gas-phase reaction Ru(MeCp)(dmpd) + NH3 → Ru(dmpd)(NH2) + MeCpH, dmpd: 2,4-dimethylpentadienyl; transition-state theory on CCSD(T)//PBE0-D3(BJ) (remark: not checked against measurements; the saddle lies below the separated products; the barrier from the reactants' complex may be much higher); log10 of the rate per molecule in s⁻¹ under 100 Pa of the co-reactant (200 °C) -20.3; log10 of the rate per molecule in s⁻¹ under 100 Pa of the co-reactant (300 °C) -16.5; log10 of the rate per molecule in s⁻¹ under 100 Pa of the co-reactant (400 °C) -13.7
gas-phase reaction BiMe3 + NH3 → BiMe2(NH2) + CH4; transition-state theory on CCSD(T)//PBE0-D3(BJ) (remark: not checked against measurements; the barrier from the reactants' complex may be much higher); log10 of the rate per molecule in s⁻¹ under 100 Pa of the co-reactant (200 °C) -17.4; log10 of the rate per molecule in s⁻¹ under 100 Pa of the co-reactant (300 °C) -13.7; log10 of the rate per molecule in s⁻¹ under 100 Pa of the co-reactant (400 °C) -11.2
gas-phase reaction Zn(acac)2 + HF → ZnF(acac) + Hacac, acac: acetylacetonato; transition-state theory on CCSD(T)//PBE0-D3(BJ) (remark: not checked against measurements; the saddle lies below the separated products; the barrier from the reactants' complex may be much higher); log10 of the rate per molecule in s⁻¹ under 100 Pa of the co-reactant (200 °C) 1.6; log10 of the rate per molecule in s⁻¹ under 100 Pa of the co-reactant (300 °C) 2.1; log10 of the rate per molecule in s⁻¹ under 100 Pa of the co-reactant (400 °C) 2.2
gas-phase reaction Sb(NEt2)3 + NH3 → Sb(NH2)(NEt2)2 + HNEt2; transition-state theory on r2SCAN-D4//PBE0-D3(BJ) (remark: not checked against measurements; the barrier from the reactants' complex may be much higher); log10 of the rate per molecule in s⁻¹ under 100 Pa of the co-reactant (200 °C) -5.3; log10 of the rate per molecule in s⁻¹ under 100 Pa of the co-reactant (300 °C) -4.0; log10 of the rate per molecule in s⁻¹ under 100 Pa of the co-reactant (400 °C) -3.1
the gas-phase reaction ZrCp2Me2 + NH3 → ZrCpMe2(NH2) + CpH; transition-state theory on CCSD(T)//PBE0-D3(BJ) (remark: not checked against measurements; the barrier from the reactants' complex may be much higher); log10 of the rate per molecule in s⁻¹ under 100 Pa of the co-reactant (200 °C) -14.9; log10 of the rate per molecule in s⁻¹ under 100 Pa of the co-reactant (300 °C) -11.8; log10 of the rate per molecule in s⁻¹ under 100 Pa of the co-reactant (400 °C) -9.6
gas-phase reaction Ga(dmap) + H2O → Ga(OH) + Hdmap, dmap: 1-dimethylamino-2-propoxo; transition-state theory on PBE0-D3(BJ) (remark: not checked against measurements; the saddle lies below the separated products; the reactants first form a complex; the barrier from the reactants' complex may be much higher); log10 of the rate per molecule in s⁻¹ under 100 Pa of the co-reactant (200 °C) 3.7; log10 of the rate per molecule in s⁻¹ under 100 Pa of the co-reactant (300 °C) 3.4; log10 of the rate per molecule in s⁻¹ under 100 Pa of the co-reactant (400 °C) 3.2
gas-phase reaction HfCp2Cl2 + HF → HfCp2FCl + HCl; transition-state theory on r2SCAN-D4//PBE0-D3(BJ) (remark: not checked against measurements; the barrier from the reactants' complex may be much higher); log10 of the rate per molecule in s⁻¹ under 100 Pa of the co-reactant (200 °C) 0.9; log10 of the rate per molecule in s⁻¹ under 100 Pa of the co-reactant (300 °C) 1.1; log10 of the rate per molecule in s⁻¹ under 100 Pa of the co-reactant (400 °C) 1.2
gas-phase reaction Al(tBu)3 + HF → Al(tBu)2F + isobutane; transition-state theory on ωB97M-V//PBE0-D3(BJ) (remark: not checked against measurements; the reactants first form a complex; the barrier from the reactants' complex may be much higher); log10 of the rate per molecule in s⁻¹ under 100 Pa of the co-reactant (200 °C) 5.8; log10 of the rate per molecule in s⁻¹ under 100 Pa of the co-reactant (300 °C) 5.3; log10 of the rate per molecule in s⁻¹ under 100 Pa of the co-reactant (400 °C) 4.9
gas-phase reaction MoOCl4 + SiH4 → Mo(O)HCl3 + SiH3Cl; transition-state theory on ωB97M-V//PBE0-D3(BJ) (remark: not checked against measurements); log10 of the rate per molecule in s⁻¹ under 100 Pa of the co-reactant (200 °C) -5.7; log10 of the rate per molecule in s⁻¹ under 100 Pa of the co-reactant (300 °C) -4.2; log10 of the rate per molecule in s⁻¹ under 100 Pa of the co-reactant (400 °C) -3.1
gas-phase reaction Te(NMe2)2 + H2O → Te(NMe2)(OH) + HNMe2; transition-state theory on CCSD(T)//PBE0-D3(BJ) (remark: not checked against measurements; the barrier from the reactants' complex may be much higher); log10 of the rate per molecule in s⁻¹ under 100 Pa of the co-reactant (200 °C) -2.1; log10 of the rate per molecule in s⁻¹ under 100 Pa of the co-reactant (300 °C) -1.2; log10 of the rate per molecule in s⁻¹ under 100 Pa of the co-reactant (400 °C) -0.6
gas-phase reaction Ta(NtBu)(NEtMe)3 + SiH4 → Ta(NtBu)H(NEtMe)2 + SiH3(NEtMe); transition-state theory on r2SCAN-D4//PBE0-D3(BJ) (remark: not checked against measurements; the saddle lies below the separated products); log10 of the rate per molecule in s⁻¹ under 100 Pa of the co-reactant (200 °C) -3.7; log10 of the rate per molecule in s⁻¹ under 100 Pa of the co-reactant (300 °C) -2.8; log10 of the rate per molecule in s⁻¹ under 100 Pa of the co-reactant (400 °C) -2.2
gas-phase reaction HfCp2Cl2 + H2O → HfCp2Cl(OH) + HCl; transition-state theory on ωB97M(2)//PBE0-D3(BJ) (remark: not checked against measurements; the saddle lies below the separated products; the barrier from the reactants' complex may be much higher); log10 of the rate per molecule in s⁻¹ under 100 Pa of the co-reactant (200 °C) -1.7; log10 of the rate per molecule in s⁻¹ under 100 Pa of the co-reactant (300 °C) -1.0; log10 of the rate per molecule in s⁻¹ under 100 Pa of the co-reactant (400 °C) -0.6